DFT results

According to GGA-PBE, NbRh2CuAl8 (Cmmm, orthorhombic) has a density of 4.441 g/cm³, a mean distance to the nearest neighbour of 2.589 Å, a lattice constant a of 5.588 Å, a lattice constant b of 8.848 Å, a lattice constant c of 8.745 Å and a mean distance from the Nb site to its 10 nearest neighbours of 2.657 Å.

At the GGA-PBEsol level, rutile-type palladium(II) fluoride (P42/mnm, tetragonal) shows a density of states within about 0.2 eV of the Fermi level of 0.764 states/eV per atom.

At the DFT-LDA level, Pb2SiC (Cm, monoclinic) shows a lowest optical phonon at the zone centre (negative if imaginary) of 19.19 cm⁻¹.

According to GGA-PBEsol, α-LiH2N (shear strain of +2.25% between the [001] and [110] directions) has a mean distance to the nearest neighbour of 1.294 Å, a shortest distance from H to its first shell of neighbours of 1.036 Å and a longest distance from H to its first shell of neighbours of 1.038 Å.

According to rev-vdW-DF2, PdNiGeSi (Pmn21, orthorhombic) has a density of states within about 0.2 eV of the Fermi level of 0.257 states/eV per atom.

According to GLLB-SC, WMoSe2Te2 (P3m1) (+3% biaxial strain in the (0001) plane, other dimensions held) has a theoretical smallest direct gap of 0.981 eV.

At the GGA-PBE level, Ga3AlPAs3 (Amm2, orthorhombic) (uniaxially strained by -0.8% along [010]) shows a theoretical smallest direct gap of 0.680 eV.

According to DFT-LDA, Co2IrAg (Pmm2, orthorhombic) has a density of states within about 0.2 eV of the Fermi level of 1.177 states/eV per atom, a mean Fermi velocity of 2.295 10⁵ m/s, a spin polarisation near the Fermi level of -36.55 % and a largest spin moment on one atom of 1.731 μB.